First-principles data

When F_S + V_S (same atomic plane) in a free-standing 2H-WS₂ ML is calculated with rev-vdW-DF2 (remark: not checked against measurements), the association energy (neutral pair from neutral constituents, positive = bound) is 0.21 eV.